Calculated properties

trigonal Ga2B4As3Sb3 (P3m1, No. 156), neutral Sb-site vacancy (V_Sb) (site 3 of 3), 36-atom cell, chemical potentials of the pure elements / SCAN+rVV10 (remark: doubtful: it includes the strain energy of another functional's geometry) / formation energy: 2.34 eV
rhombohedral Ag3Pt2 (R-3m, No. 166), (10-11) surface, 4.8 Å thin film / HSE12s / density of states within about 0.2 eV of the Fermi level: 0.343 states/eV per atom
cubic GaMn4Hf (F-43m, No. 216), neutral Ga-on-Hf antisite (Ga_Hf), 24-atom cell, chemical potentials of the pure elements / r2SCAN+rVV10 (remark: doubtful) / formation energy: 1.57 eV
tetragonal Sc2As (P4/nmm, No. 129), (101) surface, 13.9 Å thin film / HISS+SOC / density of states within about 0.2 eV of the Fermi level: 0.579 states/eV per atom